Q: What does r2SCAN+rVV10 give for Sn-doped polar orthorhombic ZrO₂ (Pca2₁) with Sn on 6.25% of cation sites ((111) growth plane, +2% biaxial strain, disorder represented by a single quasi-random Zr₃₀Sn₂O₆₄ supercell)?
A: The ECN of Sn is 5.9, the average bond length lav of Sn is 2.090 Å, the ECN of Zr is 6.5, the average bond length lav of Zr is 2.150 Å, the ECN of O is 3.3 and the average bond length lav of O is 2.146 Å.